DFT-LDA predicts that ZnSe (space group P63/mmc) (remark: doubtful: it includes the strain energy of another functional's geometry) has an energy difference ΔE with respect to the zincblende phase of 277.6 meV atom⁻¹.